DFT results

Within r2SCAN, the strontium zinc silicide Sr₃Zn₃Si₂ in Cmcm is found to have a ⟨V_Bader⟩(Sr) of 21.1 Å³, a ⟨V_Bader⟩(Zn) of 26.6 Å³ and a ⟨V_Bader⟩(Si) of 31.4 Å³.
Within r2SCAN, Pt5Ge2 in C2/c is found to have a ⟨V_Bader⟩(Pt) of 17.8 Å³ and a ⟨V_Bader⟩(Ge) of 12.1 Å³.
Within r2SCAN, Ru₂GeAs in Pmc2₁ is found to have a ⟨V_Bader⟩(Ru) of 15.5 Å³, a ⟨V_Bader⟩(Ge) of 13.2 Å³ and a ⟨V_Bader⟩(As) of 15.0 Å³.
La₂SnO₂Se₃ in Pnma was studied in r2SCAN, where its ⟨V_Bader⟩(La) equals 19.9 Å³, its ⟨V_Bader⟩(Sn) equals 18.5 Å³, its ⟨V_Bader⟩(O) equals 13.4 Å³ and its ⟨V_Bader⟩(Se) equals 31.5 Å³.
Within r2SCAN, the calcium nickel silicide CaNi₄Si₂ in P4₂/mnm is found to have a ⟨V_Bader⟩(Ca) of 11.7 Å³, a ⟨V_Bader⟩(Ni) of 13.0 Å³ and a ⟨V_Bader⟩(Si) of 14.3 Å³.
Within r2SCAN+U, LiMn(HPO4)2 in P21212 is found to have a ⟨V_Bader⟩(Li) of 3.3 Å³, a ⟨V_Bader⟩(Mn) of 8.0 Å³, a ⟨V_Bader⟩(H) of 1.2 Å³, a ⟨V_Bader⟩(P) of 2.8 Å³ and a ⟨V_Bader⟩(O) of 15.1 Å³.
Within r2SCAN, La2WO6 in P212121 is found to have a ⟨V_Bader⟩(La) of 18.7 Å³, a ⟨V_Bader⟩(W) of 9.0 Å³ and a ⟨V_Bader⟩(O) of 14.7 Å³.
Within r2SCAN, Li₆NICl₂ in C2/m is found to have a ⟨V_Bader⟩(Li) of 3.9 Å³, a ⟨V_Bader⟩(N) of 33.9 Å³, a ⟨V_Bader⟩(I) of 53.9 Å³ and a ⟨V_Bader⟩(Cl) of 37.1 Å³.
Within r2SCAN+rVV10, the barium indium zirconium sulfide Ba₂InZrS₅ in Cmc2₁ is found to have a ⟨V_Bader⟩(Ba) of 25.6 Å³, a ⟨V_Bader⟩(In) of 18.0 Å³, a ⟨V_Bader⟩(Zr) of 14.9 Å³ and a ⟨V_Bader⟩(S) of 29.2 Å³.
Within r2SCAN+rVV10, Ca₃Te₂Se in P3̄m1 is found to have a ⟨V_Bader⟩(Ca) of 14.4 Å³, a ⟨V_Bader⟩(Te) of 47.5 Å³ and a ⟨V_Bader⟩(Se) of 40.5 Å³.
Within r2SCAN, the Sr-Mg-Sn compound Sr₂MgSn₆ in P3̄m1 is found to have a ⟨V_Bader⟩(Sr) of 21.2 Å³, a ⟨V_Bader⟩(Mg) of 8.2 Å³ and a ⟨V_Bader⟩(Sn) of 35.0 Å³.
Within r2SCAN, Ca₂Ir₄Ge₃Sb in P4̄m2 is found to have a ⟨V_Bader⟩(Ca) of 13.3 Å³, a ⟨V_Bader⟩(Ir) of 23.8 Å³, a ⟨V_Bader⟩(Ge) of 15.6 Å³ and a ⟨V_Bader⟩(Sb) of 19.2 Å³.
Within r2SCAN, the Ir-Au-Sn compound IrAuSn₄ in P4/mmm is found to have a ⟨V_Bader⟩(Ir) of 24.7 Å³, a ⟨V_Bader⟩(Au) of 25.3 Å³ and a ⟨V_Bader⟩(Sn) of 22.2 Å³.
Within r2SCAN+rVV10, the rubidium indium phosphide Rb₆InP₃ in P1 is found to have a ⟨V_Bader⟩(Rb) of 31.0 Å³, a ⟨V_Bader⟩(In) of 29.4 Å³ and a ⟨V_Bader⟩(P) of 46.9 Å³.
Within r2SCAN, YPd3Sn2 in P63/mmc is found to have a ⟨V_Bader⟩(Y) of 15.2 Å³, a ⟨V_Bader⟩(Pd) of 20.1 Å³ and a ⟨V_Bader⟩(Sn) of 20.1 Å³.
Within r2SCAN, Ag₃O₂(CO₃)₂ in P2₁/c is found to have a ⟨V_Bader⟩(Ag) of 16.0 Å³, a ⟨V_Bader⟩(C) of 3.3 Å³ and a ⟨V_Bader⟩(O) of 14.8 Å³.
Within r2SCAN+rVV10, C₁₄H₁₁Cl₂NO in P1̄ is found to have a ⟨V_Bader⟩(C) of 9.8 Å³, a ⟨V_Bader⟩(H) of 5.8 Å³, a ⟨V_Bader⟩(O) of 17.2 Å³, a ⟨V_Bader⟩(N) of 13.0 Å³ and a ⟨V_Bader⟩(Cl) of 30.8 Å³.
Ca2La2Zn3 in R-3m was studied in r2SCAN, where its ⟨V_Bader⟩(Ca) equals 18.9 Å³, its ⟨V_Bader⟩(La) equals 28.2 Å³ and its ⟨V_Bader⟩(Zn) equals 35.4 Å³.
the Ta-Fe-Al compound TaFe₄Al₃ in P4/mmm was studied in r2SCAN, where its ⟨V_Bader⟩(Ta) equals 13.9 Å³, its ⟨V_Bader⟩(Fe) equals 16.7 Å³ and its ⟨V_Bader⟩(Al) equals 7.4 Å³.
Within r2SCAN+rVV10, RbPbSb in P63mc is found to have a ⟨V_Bader⟩(Rb) of 31.3 Å³, a ⟨V_Bader⟩(Pb) of 42.2 Å³ and a ⟨V_Bader⟩(Sb) of 45.6 Å³.
the Y-Zr-Rh compound YZrRh in Pnma was studied in r2SCAN, where its ⟨V_Bader⟩(Y) equals 17.0 Å³, its ⟨V_Bader⟩(Zr) equals 17.4 Å³ and its ⟨V_Bader⟩(Rh) equals 32.7 Å³.
the silver bismuth sulfide Ag₅BiS₅ in C2/m was studied in r2SCAN, where its ⟨V_Bader⟩(Ag) equals 20.2 Å³, its ⟨V_Bader⟩(Bi) equals 19.4 Å³ and its ⟨V_Bader⟩(S) equals 21.7 Å³.
Within r2SCAN, the La-Pd-Sn compound La₃Pd₄Sn₆ in Pnma is found to have a ⟨V_Bader⟩(La) of 23.6 Å³, a ⟨V_Bader⟩(Pd) of 23.0 Å³ and a ⟨V_Bader⟩(Sn) of 24.9 Å³.
Within r2SCAN, GaRhF6 in R-3 is found to have a ⟨V_Bader⟩(Ga) of 6.4 Å³, a ⟨V_Bader⟩(Rh) of 11.7 Å³ and a ⟨V_Bader⟩(F) of 12.4 Å³.
Within r2SCAN, the Pt-In-Bi compound PtInBi in F4̄3m is found to have a ⟨V_Bader⟩(Pt) of 25.3 Å³, a ⟨V_Bader⟩(In) of 20.9 Å³ and a ⟨V_Bader⟩(Bi) of 26.3 Å³.
the potassium cobalt zinc hydride KCoZnH₆ in P312 was studied in r2SCAN, where its ⟨V_Bader⟩(K) equals 21.7 Å³, its ⟨V_Bader⟩(Co) equals 11.4 Å³, its ⟨V_Bader⟩(Zn) equals 12.5 Å³ and its ⟨V_Bader⟩(H) equals 8.2 Å³.
the Li-Pd-Ga compound LiPdGa₂ in Fm3̄m was studied in r2SCAN, where its ⟨V_Bader⟩(Li) equals 3.2 Å³, its ⟨V_Bader⟩(Pd) equals 20.6 Å³ and its ⟨V_Bader⟩(Ga) equals 16.6 Å³.
Within r2SCAN, the Ag-Au-Sn compound Ag₆Au₃Sn in P2₁/m is found to have a ⟨V_Bader⟩(Ag) of 16.8 Å³, a ⟨V_Bader⟩(Au) of 19.5 Å³ and a ⟨V_Bader⟩(Sn) of 20.7 Å³.
Within r2SCAN, the Mg-Ag-Au-Sn compound Mg₂AgAu₄Sn in R3̄m is found to have a ⟨V_Bader⟩(Mg) of 5.8 Å³, a ⟨V_Bader⟩(Ag) of 16.9 Å³, a ⟨V_Bader⟩(Au) of 24.7 Å³ and a ⟨V_Bader⟩(Sn) of 19.0 Å³.
MnNiRhPt in Pmmm was studied in r2SCAN, where its ⟨V_Bader⟩(Mn) equals 9.7 Å³, its ⟨V_Bader⟩(Ni) equals 10.8 Å³, its ⟨V_Bader⟩(Rh) equals 15.4 Å³ and its ⟨V_Bader⟩(Pt) equals 17.8 Å³.
the rubidium lithium gallium fluoride Rb₂LiGa₃F₁₂ in R3̄m was studied in r2SCAN, where its ⟨V_Bader⟩(Rb) equals 29.5 Å³, its ⟨V_Bader⟩(Li) equals 2.9 Å³, its ⟨V_Bader⟩(Ga) equals 6.4 Å³ and its ⟨V_Bader⟩(F) equals 14.7 Å³.
Within r2SCAN, the Ti-Rh-Sn compound Ti₆RhSn₂ in P6̄2m is found to have a ⟨V_Bader⟩(Ti) of 13.1 Å³, a ⟨V_Bader⟩(Rh) of 25.6 Å³ and a ⟨V_Bader⟩(Sn) of 28.5 Å³.